First-principles data

| formula | space group | system | theory | remark | result |
|---|---|---|---|---|---|
| WO3 | P-421m, No. 113 | neutral Cu_i defect, 32-atom supercell | r²SCAN | - | largest host-atom relaxation distance 0.193 Å |
| V2TaNb2C5 | C2/m, No. 12 | - | PET-OMat-S (machine-learned potential) | - | volume per atom 11 Å^3/atom |
| Ti5FeN6 | C2/m, No. 12 | - | HSE | not the ground state | DOS near EF (about ±0.4 eV) 0.268 states/eV per atom; DOS spin polarization near EF -6.48 %; maximum site-projected spin moment 3.566 μ_B |
| Hf2CSi | P63/mmc | (11-20) surface, 8.1 Å film | DFT-LDA | doubtful | DOS near EF (about ±0.2 eV) 0.588 states/eV per atom |
| Pt6NbAl8 | Cm, No. 8 | close dopant pair | r²SCAN | - | DOS near EF (about ±0.4 eV) 0.315 states/eV per atom; E(pair) − E(isolated defects) -0.639 eV |
| SrTiNiAs2 | I-4m2 | - | GGA-PBEsol | - | volume per atom 20 Å^3/atom |
| CaRhCoP2 | I-4m2, No. 119 | (100) surface, t_film = 5.8 Å | PBEsol+DMFT | - | maximum PM-phase persistent d-shell moment 0.150 μ_B; largest instantaneous d-shell moment m_inst 1.372 μ_B; quasiparticle mass enhancement 1.172 |
| Ti5Se4 | I4/m | - | MACE-MPA-0 (machine-learned potential) | - | volume per atom 18 Å^3/atom |
| Sr5CaSSe3Te2 | Cm | - | GGA-PBEsol | - | volume per atom 31 Å^3/atom |
| Pd3Se4 | R-3m, No. 166 | Te_Se defect (site 1 of 2), sublattice concentration 1/16 | rev-vdW-DF2 | - | DOS near EF (about ±0.4 eV) 0.406 states/eV per atom |
| Cu3VS2Te2 | Cmm2 | neutral Cu-on-S antisite, 32-atom cell | r2SCAN+D3(BJ) | - | computed HOMO-LUMO gap 0.076 eV |
| HfTa2Nb2 | - | (0001) thin film, about 10 Å thick, orientation given in the ordered crystal's axes, with molybdenum in place of the outermost tantalum | HSE | - | WF 4.2 eV |